Computed values

Within HSE06 hybrid DFT, free-standing 2H-MoS$_{2}$ monolayer containing Al_Mo beside V_S (remark: such sites, shapes and spins missed their lab check) is found to have a distance from the Al atom to its nearest neighbour, S (charge +1) of 2.28 Å, a Bader charge of the Al atom (charge +1) of 2.33 e, a net spin moment (charge 0) of 1 μB, a distance from the Al atom to its nearest neighbour, S (charge 0) of 2.29 Å, a Bader charge of the Al atom (charge 0) of 2.34 e and a net spin moment (charge -1) of 0.0 μB.